Calculated properties

* Er5 Tl3 (P63/mcm, #193): DFT (r2SCAN) plasma frequency 1.81 eV, rms Fermi velocity 1.90 ×10⁵ m/s, resistivity times mean free path 32.9 ×10⁻¹⁶ Ω m², lowest plasma frequency 1.75 eV, highest plasma frequency 1.94 eV, resistivity times mean free path along best axis 29.6 ×10⁻¹⁶ Ω m²